Computed values

We ran r2SCAN on Cd on the Ge site in quartz-type germanium dioxide and found that its distance between Cd and its nearest neighbor O in the 0 charge state is 2.03 Å, its off-centre displacement of the Cd atom at charge 0 is 1.42 Å, its distance between Cd and its nearest neighbor O in the -1 charge state is 2.08 Å, its off-centre displacement of the Cd atom at charge -1 is 0.50 Å, its distance between Cd and its nearest neighbor O in the -2 charge state is 2.15 Å and its off-centre displacement of the Cd atom at charge -2 is 0.22 Å.